First-principles data

[r2SCAN+rVV10 on rescaled r2SCAN geometries] TaB2 (P6/mmm), V_Ta–F complex, F next to 1 B, host B displaced off the lattice sites (remark: not checked against measurements; the real crystal is probably full of vacancies, unlike this ideal one): binding energy of interstitial F to the vacancy (positive if they attract, without zero-point energy) = 3.70 eV, binding energy of interstitial F to the vacancy (positive if they attract, with zero-point energy from r2SCAN) = 3.68 eV
[DFT (r2SCAN)] W2C (P-31m), F trapped at a vacancy of C, the lowest of the inequivalent C sites, F next to 6 W and 1 C (remark: not checked against measurements; includes the vacancy's move to another kind of site): binding energy of interstitial F to the vacancy (positive if they attract, without zero-point energy) = 0.11 eV, binding energy of interstitial F to the vacancy (positive if they attract, with zero-point energy) = 0.09 eV
[PBEsol on rescaled r2SCAN geometries] Nb4N3 (I4/mmm), V_N–F complex, the lowest of the inequivalent N sites, F next to 6 Nb (remark: not checked against measurements; the lowest interstitial has a host atom off its site, which may take a high barrier to reach): binding energy of interstitial F to the vacancy (positive if they attract, without zero-point energy) = 0.97 eV, binding energy of interstitial F to the vacancy (positive if they attract, with zero-point energy from r2SCAN) = 0.97 eV